Simulation summary

Within r²SCAN+rVV10, the etch step (*O)SiCl3 + HF(g) → *OH + SiCl3F(g) (HF breaking the last Si-O back bond; once the site has reacted with 2 HCl) on a-SiO2 surface with OH coverage of 4.1 nm⁻² (fourfold-coordinated Si, initially 1.61 Å from O and 2.01/2.03/2.04 Å from its Cl neighbors, 1.61 Å bond dissociates, 1.45 nm² simulation cell) (remark: one patch of a glass that a learned potential made; one site of one small amorphous model; the surface is metastable, as it has a lower form) is found to have an interatomic distance between the newly bonded O and H atoms in the product of 0.98 Å.
Within RPBE + Boltzmann transport with electron-phonon scattering, Li2AgAl (F-43m) (remark: the same calculation in r2SCAN missed its lab check) is found to have a resistivity due to electron-phonon scattering at 295 K of 7.41 μΩ·cm and a phonon-limited electron mean free path at 295 K, calculated as ρλ divided by the phonon-limited resistivity of 12.4 nm.
the gas-phase dissociation Ge(SH)4 → Ge(SH)3 + SH was studied in ωB97M-V//ωB97X-D3(BJ) (remark: not checked against measurements), where its bond dissociation energy D_0 equals 3.06 eV.
A Zn atom (bonded to 5 O; 3.81 Å from the defect) at an O vacancy (charge +2; the missing O was bonded to 2 In and 2 Zn; nearest metals In at 2.4 Å, Zn at 2.7 Å, In at 2.8 Å, Zn at 3.2 Å and In at 3.6 Å) in amorphous In-Ga-Zn oxide (In:Ga:Zn = 2:1:2) was studied in r2SCAN (remark: not checked against measurements; a learned potential made the glass; includes a lasting rearrangement of the glass; without the cell's charged background, about 0.2 eV higher per unit of positive charge; with the core hole its sign may differ), where its initial-state Zn 1s core-level binding energy shift relative to the Zn average in the defect-free film equals 0.14 eV and its ΔEB(Zn 1s, initial state) with respect to the same site in the defect-free cell equals -0.11 eV.
The reaction O-H* + Zr(NMe2)4 → O-Zr(NMe2)3* + HNMe2 (Zr(NMe2)4 = tetrakis(dimethylamido)zirconium) on hydroxylated m-ZrO2(-111) surface (4.5 bridging OH/nm²) (1.33 nm² supercell) was studied in optB88-vdW//r²SCAN+rVV10 (remark: not checked against measurements), where its reaction energy with the products still adsorbed, referenced to the separated reactants equals -3.12 eV, its reaction energy to the fully separated products, referenced to the separated reactants equals -3.04 eV and its energy cost of desorbing the volatile by-product equals 0.08 eV.
Within r2SCAN, an O atom (bonded to 1 In, 1 Ga and 2 Zn; 3.71 Å from the defect) at interstitial H (charge -1; as H on metal; nearest metals Zn at 1.7 Å, In at 2.0 Å, Ga at 2.4 Å, Zn at 3.0 Å and Ga at 3.1 Å) in melt-quenched amorphous InGaZnO4 (quench rate 3 K/ps) (remark: not checked against measurements; a learned potential made the glass; usually not the lowest form at this charge; without the cell's charged background, about 0.2 eV higher per unit of positive charge; with the core hole its sign may differ) is found to have an initial-state O 1s core-level binding energy shift relative to the O average in the defect-free film of -0.25 eV and a ΔEB(O 1s, initial state) with respect to the same site in the defect-free cell of -0.30 eV.
Within RPBE//rev-vdW-DF2, the surface reaction Si2H6* → SiH3SiH2* + H* on the Si-terminated IrSi(011) surface (axes b < a < c) (remark: it probably has a faster way to split) is found to have a transition-state level on the energy profile, with the gas-phase reactant as zero of 0.64 eV.
Within r²SCAN+rVV10, the etch step (*Si)2(*SiCl)SiCl → the surface without it + SiCl2(g) (SiCl2 leaving, with its neighbour's Cl; once the site has reacted with 1 Cl2) on bare Si(100) with tilted surface dimers in a p(2×2) arrangement (1.18 nm² surface cell) (remark: for the first to leave a perfect terrace) is found to have a zero-point correction to the reaction energy to the separated products of -0.13 eV.
Within LAK on r²SCAN geometries, an O atom (bonded to 3 In and 1 Zn; 3.78 Å from the defect) at interstitial H (charge +1; as a hydroxyl; nearest metals Zn at 2.5 Å, In at 2.6 Å, In at 2.9 Å, In at 3.1 Å and Ga at 3.2 Å) in amorphous In-Ga-Zn oxide (In:Ga:Zn = 4:2:3) (remark: such values missed their lab check; a learned potential made the glass) is found to have a ¹⁷O quadrupolar coupling constant C_Q of 2.34 MHz.
Within transition-state theory on r²SCAN+rVV10, the reaction Mo(PhEt)2 → C16H19Mo* + H* (by C-H scission; Mo(PhEt)2 = bis(ethylbenzene)molybdenum) at a full inhibitor layer of bis(dimethylamino)dimethylsilane (bound by SiMe2(NMe2)2 → SiC6H17N2* + ½ H2; 2.0 per nm²) on bare Mo(110) slab (supercell area 1.54 nm², p_gas = 10 Pa) (remark: not checked against measurements; a structure isn't fully relaxed; the inhibitors move aside, over an unknown barrier; with estimated vibrations) is found to have a log10 of the reactive sticking probability at 250 °C of -9.4.
Within r2SCAN, an isolated 0.74 nm thick (111) slab of NiAl (Pm-3m) (9-atomic-layer slab, Al termination on both surfaces, ordered N overlayer adsorbed on the upper one at a coverage of 7.1 atoms/nm²) is found to have a relaxed interlayer distance between layers 1 and 2 from the top of 1.057 Å, a relaxed interlayer distance between layers 2 and 3 from the top of 0.495 Å and a relaxed interlayer distance between layers 3 and 4 from the top of 0.963 Å.
gaseous YOBr⁻ (doublet, anion of: bromooxoyttrium) was studied in ωB97X-D3(BJ), where its zero point energy (ZPE) equals 0.072 eV.